At the HSE06 level, an As-for-N substitution (As<sub>N</sub>) in ordered Hf<sub>2</sub>In<sub>0.5</sub>Ga<sub>0.5</sub>N (P-6m2, No. 187) (site fraction 1/8) shows a density of electronic states g(E) within roughly 0.4 eV on either side of the Fermi level of 0.276 states/eV per atom.
According to PBEsol, ZrNi<sub>2</sub> intermetallic (I4/mmm, No. 139) has a density of electronic states g(E) within roughly 0.4 eV on either side of the Fermi level of 0.847 states/eV per atom.
At the r2SCAN level, vanadium selenide (V<sub>2</sub>Se<sub>3</sub>) (P-1, No. 2) (remark: not the ground state) shows a density of electronic states g(E) within roughly 0.4 eV on either side of the Fermi level of 0.326 states/eV per atom, a spin polarization near E<sub>F</sub> of 95.86 % and a maximum local spin moment of 2.117 μ_B.
According to r2SCAN, a Hf-for-Ti substitution (Hf<sub>Ti</sub>) in TiMoCu intermetallic (P4/nmm, No. 129) (site fraction 1/8) has a density of electronic states g(E) within roughly 0.4 eV on either side of the Fermi level of 0.519 states/eV per atom.
At the HSE06 level, an In-for-Rh substitution (In<sub>Rh</sub>) in La<sub>2</sub>IrRhP<sub>2</sub>O<sub>2</sub> (P-4m2, No. 115) (site fraction 1/4) shows a density of electronic states g(E) within roughly 0.4 eV on either side of the Fermi level of 0.290 states/eV per atom.
At the r2SCAN level, AgCu7 (Cmmm) shows a density of electronic states g(E) within roughly 0.4 eV on either side of the Fermi level of 0.281 states/eV per atom.
According to TPSS, Ga<sub>2</sub>NAs (R3m, No. 160) (remark: doubtful) has a density of electronic states g(E) within roughly 0.4 eV on either side of the Fermi level of 0.117 states/eV per atom.
According to r²SCAN+SOC, a neutral Au vacancy defect (v<sub>Au</sub>) in ZrRhPdAu intermetallic (Pmmm, No. 47) (32 atoms per supercell) (remark: doubtful: the average over energy may be far from the value at the Fermi level itself, and can even change the other way) has a density of electronic states g(E) within roughly 0.4 eV on either side of the Fermi level of 0.137 states/eV per atom.
At the r²SCAN+SOC level, a neutral Si vacancy in Nb2VSi2 (P4/mbm) (30-atom cell) shows a density of electronic states g(E) within roughly 0.4 eV on either side of the Fermi level of 0.581 states/eV per atom.
At the HISS level, a Pd-for-Ni substitution (Pd<sub>Ni</sub>) in Sc<sub>3</sub>NiZn<sub>2</sub> intermetallic (C2/m, No. 12) (site fraction 1/4) shows a density of electronic states g(E) within roughly 0.4 eV on either side of the Fermi level of 0.459 states/eV per atom.
According to HISS, an As-for-Se substitution (As<sub>Se</sub>) (site 1 of 3) in ordered Hf<sub>0.5</sub>Zr<sub>0.5</sub>Se<sub>1.5</sub>Te<sub>0.5</sub> (P-3m1, No. 164) (site fraction 1/18) has a density of electronic states g(E) within roughly 0.4 eV on either side of the Fermi level of 0.129 states/eV per atom.
According to PBEsol, a neutral Pt-on-Ge antisite in CaCuPtGe2 (I-4m2) (25-atom cell) has a density of electronic states g(E) within roughly 0.4 eV on either side of the Fermi level of 0.438 states/eV per atom.
At the r²SCAN-L level, an Ag-for-Ru substitution (Ag<sub>Ru</sub>) in RuNiCu intermetallic (P3m1, No. 156) (site fraction 1/9) shows a density of electronic states g(E) within roughly 0.4 eV on either side of the Fermi level of 1.173 states/eV per atom.
At the HISS level, scandium manganese silicide (ScMnSi) (P4/nmm, No. 129) shows a density of electronic states g(E) within roughly 0.4 eV on either side of the Fermi level of 0.271 states/eV per atom, a spin polarization near E<sub>F</sub> of -47.65 % and a maximum local spin moment of 4.209 μ_B.
According to PBEsol, BaGa3Al4 (P4/mmm) (remark: doubtful) has a density of electronic states g(E) within roughly 0.4 eV on either side of the Fermi level of 0.265 states/eV per atom.
According to r2SCAN, a neutral Ti vacancy defect (v<sub>Ti</sub>) (site 2 of 2) in titanium iridium oxide (Ti<sub>2</sub>IrO<sub>5</sub>) (C2/m, No. 12) (48 atoms per supercell) has a density of electronic states g(E) within roughly 0.4 eV on either side of the Fermi level of 0.275 states/eV per atom, a spin polarization near E<sub>F</sub> of 46.19 %, a total magnetization of the cell of 2 μ_B and a maximum local spin moment of 0.392 μ_B.
At the PBEsol level, a neutral S-on-P antisite in CuPS (Pnma) (24-atom cell) shows a density of electronic states g(E) within roughly 0.4 eV on either side of the Fermi level of 0.131 states/eV per atom.
According to PBEsol, a neutral Ca vacancy defect (v<sub>Ca</sub>) in CaCuAl intermetallic (I4/mmm, No. 139) (30 atoms per supercell) has a density of electronic states g(E) within roughly 0.4 eV on either side of the Fermi level of 0.440 states/eV per atom.
At the r²SCAN+rVV10 level, a neutral Pt vacancy (next to 10 Ni and 2 Pt) in Pt3Ni5 (Cmmm) (32-atom cell) shows a density of electronic states g(E) within roughly 0.4 eV on either side of the Fermi level of 0.996 states/eV per atom, a spin polarization near E<sub>F</sub> of -62.59 %, a total magnetization of the cell of 21.54 μ_B and a maximum local spin moment of 0.985 μ_B.
At the HISS level, Ca<sub>3</sub>Cu<sub>8</sub>Ga<sub>3</sub> intermetallic (P-1, No. 2) shows a density of electronic states g(E) within roughly 0.4 eV on either side of the Fermi level of 0.313 states/eV per atom.
At the HSE12 level, Pb substituting for Si (site 3 of 3) in Y2Ir3GaSi4 (C222) (1 in 12) shows a density of electronic states g(E) within roughly 0.4 eV on either side of the Fermi level of 0.328 states/eV per atom.
At the HSE06 level, a neutral native Mo interstitial (Mo<sub>i</sub>) in hafnium molybdenum silicide (Hf<sub>5</sub>MoSi<sub>4</sub>) (P4/m, No. 83) (30 atoms per supercell) shows a density of electronic states g(E) within roughly 0.4 eV on either side of the Fermi level of 0.331 states/eV per atom.
At the PBEsol level, a Sr-for-La substitution (Sr<sub>La</sub>) in lanthanum rhodium silver antimonide (La<sub>2</sub>Rh<sub>4</sub>AgSb<sub>3</sub>) (P-4m2, No. 115) (site fraction 1/8) shows a density of electronic states g(E) within roughly 0.4 eV on either side of the Fermi level of 0.620 states/eV per atom.
According to r²SCAN+D3(BJ)-ATM, Sc4CSb2 (I4/mmm) has a density of electronic states g(E) within roughly 0.4 eV on either side of the Fermi level of 0.728 states/eV per atom.
According to PBEsol, a Hf-for-Ta substitution (Hf<sub>Ta</sub>) in Ta<sub>2</sub>Mo<sub>9</sub> intermetallic (P-1, No. 2) (site fraction 1/6) has a density of electronic states g(E) within roughly 0.4 eV on either side of the Fermi level of 0.511 states/eV per atom.
According to r2SCAN, a neutral native Y interstitial (Y<sub>i</sub>) in Chevrel-phase YMo<sub>6</sub>Se<sub>8</sub> (30 atoms per supercell) has a density of electronic states g(E) within roughly 0.4 eV on either side of the Fermi level of 0.211 states/eV per atom.
At the LDA level, NbSi<sub>4</sub>C<sub>5</sub> (I-4m2, No. 119) shows a density of electronic states g(E) within roughly 0.4 eV on either side of the Fermi level of 0.287 states/eV per atom.
At the HISS level, neutral antisite Nb on the Zr sublattice (Nb<sub>Zr</sub>) in zirconium niobium vanadium nitride (ZrNb<sub>4</sub>VN<sub>6</sub>) (R3, No. 146) (48 atoms per supercell) shows a density of electronic states g(E) within roughly 0.4 eV on either side of the Fermi level of 0.220 states/eV per atom.
At the vdW-DF level, a neutral Al-on-Nb antisite in NbNiCuAl (F-43m) (32-atom cell) shows a density of electronic states g(E) within roughly 0.4 eV on either side of the Fermi level of 0.484 states/eV per atom.
According to r²SCAN+rVV10, a Cd-for-Al substitution (Cd<sub>Al</sub>) in NiAs-type aluminum arsenide (site fraction 1/24) has a density of electronic states g(E) within roughly 0.4 eV on either side of the Fermi level of 0.235 states/eV per atom.
According to r2SCAN, CaNi3Ag2 (Cmmm) has a density of electronic states g(E) within roughly 0.4 eV on either side of the Fermi level of 1.006 states/eV per atom.
At the r²SCAN+SOC level, Zr2WTiTe8 (P-1) shows a density of electronic states g(E) within roughly 0.4 eV on either side of the Fermi level of 0.523 states/eV per atom.